Simulation summary

Formula; Case; Functional; Remark; Core-level O 1s binding energy (from the vacuum level of the adsorbate-free surface, calibrated to one measured line) [eV]; Core-level O 1s binding-energy shift (relative to the substrate's own line) [eV]
α-cristobalite SiO2(101) with 4.9 single silanols per nm²; "O atom (in C5O5W; bonded to C; 3.6 Å above the adsorbate-free surface's top heavy atom; one of 4 alike) of the adsorbed product of the step W(CO)6 → W(CO)5* + CO, coverage 0.61 per nm²"; PBEsol ΔSCF on r²SCAN+rVV10 geometries; "its lab check passed, but had no case like this; the product may have lower forms"; 538.76; 0.82
hydroxylated monoclinic HfO2(001), with 7.6 bridging OH per nm²; "surface O atom (bonded to H and 2 Hf; accepting an H bond from O, donating an H bond to O; 0.2 Å below the adsorbate-free surface's top heavy atom) beside reacted HCOOH (split into CHO2 (on Hf) and H (on O)), coverage 0.95 per nm²"; HSE06 ΔSCF on r²SCAN+rVV10 geometries; "its lab check passed, but had no case like this; other products may be lower"; 536.53; 1.22